[DFT-r2SCAN] VRh2Pd2 [Cmmm]: formation energy per atom = -0.28 eV/atom
[DFT-r2SCAN] ThOF2 [P21/m]: ρ = 7.58 g/cm³, E_hull (compound itself excluded from the hull) = 48 meV per atom, cohesive energy per atom = 6.91 eV/atom; vs experimental value: ThOF2 (phase not stated): density 9.1 g/cm³